Simulation summary

Task: estimate the r²SCAN result for Sr2P2O2S3 (C2/m).
Answer: density 3.443 g/cm³, mean distance to the nearest neighbour 2.107 Å, lattice constant a 12.88 Å, lattice constant b 3.720 Å, lattice constant c 9.275 Å and β of the conventional cell 127.5 °

Task: estimate the r²SCAN result for VRuNiAu (Pmmm) (remark: doubtful).
Answer: density 12.43 g/cm³, mean distance to the nearest neighbour 2.588 Å, lattice constant a 3.635 Å, lattice constant b 3.685 Å, lattice constant c 4.064 Å and mean distance from the Ni site to its 12 nearest neighbours 2.686 Å

Task: estimate the GGA-PBEsol result for V8CrW3 (C2/m).
Answer: density 10.36 g/cm³, mean distance to the nearest neighbour 2.535 Å, lattice constant a 8.632 Å, lattice constant b 6.011 Å, lattice constant c 6.606 Å and β of the conventional cell 108.9 °

Task: estimate the r²SCAN result for CoCuAl2 (Cmme).
Answer: density 6.034 g/cm³, mean distance to the nearest neighbour 2.480 Å, lattice constant a 4.970 Å, lattice constant b 7.830 Å, lattice constant c 4.992 Å and mean distance from the Co site to its 14 nearest neighbours 2.677 Å

Q: What does HSE give for PbZn3Se4 (P-43m)?
A: The density is 5.535 g/cm³, the mean distance to the nearest neighbour is 2.563 Å, the lattice constant a is 5.998 Å and the mean distance from the Se site to its 3 nearest neighbours is 2.519 Å.

When NbB2 (P6/mmm) is measured, the density is 6.8 g/cm³ (hexagonal, 298 K) and a = 3.1, c = 3.31 Å (C32).
Task: estimate the r²SCAN result for hexagonal niobium diboride.
Answer: density 6.867 g/cm³, mean distance to the nearest neighbour 2.008 Å, lattice constant a 3.102 Å, lattice constant c 3.323 Å and mean distance from Nb to its 12 nearest neighbours 2.443 Å

Q: What does HSE give for BeAg2TiS4 (I-42m)?
A: The density is 4.095 g/cm³, the mean distance to the nearest neighbour is 2.260 Å, the lattice constant a is 5.259 Å, the lattice constant c is 11.75 Å and the mean distance from the Ti site to its 4 nearest neighbours is 2.281 Å.

Q: What does GGA-PBEsol give for Au4BC (P4/mmm)?
A: The density is 15.32 g/cm³, the mean distance to the nearest neighbour is 2.416 Å, the lattice constant a is 3.959 Å, the lattice constant c is 5.608 Å and the mean distance from the Au site to its 4 nearest neighbours is 2.426 Å.

Task: estimate the r²SCAN result for Al6N2P2SbAs (P1).
Answer: density 3.468 g/cm³, mean distance to the nearest neighbour 2.098 Å, lattice constant a 6.348 Å, lattice constant b 6.351 Å, lattice constant c 6.458 Å and mean distance from Sb to its 4 nearest neighbours 2.575 Å

Q: What does r²SCAN give for BeZnSe2 (Pmc21)?
A: The density is 4.859 g/cm³, the mean distance to the nearest neighbour is 2.292 Å, the lattice constant a is 3.803 Å, the lattice constant b is 6.639 Å, the lattice constant c is 6.290 Å and the mean distance from Se to its 4 nearest neighbours is 2.348 Å.

Q: What does r²SCAN give for ordered ZnS0.25Se0.25Te0.5 (R3m)?
A: The density is 5.258 g/cm³, the mean distance to the nearest neighbour is 2.472 Å, the lattice constant a is 4.126 Å, the lattice constant c is 40.34 Å and the mean distance from the Zn site to its 4 nearest neighbours is 2.528 Å.

Q: What does r²SCAN give for ordered ZnTe0.25Se0.75 (P-43m)?
A: The density is 5.382 g/cm³, the mean distance to the nearest neighbour is 2.489 Å, the lattice constant a is 5.781 Å, the mean distance from Te to its 4 nearest neighbours is 2.592 Å and the mean distance from Se to its 4 nearest neighbours is 2.475 Å.